{"formula": "Pd2SiGe", "sg": "P2_1, #4", "case": "under uniaxial strain of -3% in the [010] direction, other dimensions fixed", "xc": "DFT (PBEsol)", "remark": "doubtful: it relaxed to a cell whose proportions differ from the given one's by over 8%", "density of states within about 0.2 eV of the Fermi level [states/eV per atom]": 0.293, "energy relative to the unstrained cell [meV/atom]": 10.38, "uniaxial stress, positive in tension [GPa]": -7.955}
{"formula": "Nb2RuCu", "sg": "P4/mmm, #123", "case": "uniaxial strain ε = -2% along [001]", "xc": "DFT (PBEsol)", "volume [Å³ per atom]": 15.1}